Calculated properties

formula	system	functional	length of its H-Ge bond to the surface (before the kick) [Å]	Bader charge of the kicked H (before the kick) [e]
(2×1)-reconstructed Si<sub>0.5</sub>Ge<sub>0.5</sub>(100) surface with one H bonded to each dimer atom and 2.4 HF per nm² added afterward	recoil ejection of H from the surface, H bonded to 1 surface Ge atom and 1.66 Å lower than the highest atom, initial velocity along the outward normal, 1.22 nm² supercell, T = 0 K	r²SCAN	1.54	-0.26